Simulation summary

rev-vdW-DF2 predicts that Mo(CO)(NO) adsorbed on the Mo(321) surface (remark: some starts fell apart, so it may be short-lived) has a shortest bond from adsorbate Mo to surface Mo of 2.52 Å, a shortest interfacial C–Mo bond, adsorbate C to surface Mo of 2.22 Å, a shortest interfacial O–Mo bond, adsorbate O to surface Mo of 1.99 Å, a shortest interfacial N–Mo bond, adsorbate N to surface Mo of 2.05 Å, a d(Mo–C) in the adsorbate of 2.04 Å and a d(C–O) in the adsorbate of 1.34 Å.

rev-vdW-DF2 gives the Mo$_2$N(001) slab (β phase, Mo/N termination) with MoNBr adsorbed a shortest bond from adsorbate Mo to surface Mo of 2.66 Å, a shortest interfacial Br–Mo bond, adsorbate Br to surface Mo of 2.71 Å, a shortest interfacial N–Mo bond, adsorbate N to surface Mo of 1.99 Å, a d(Mo–Br) in the adsorbate of 2.58 Å and a d(Mo–N) in the adsorbate of 1.77 Å.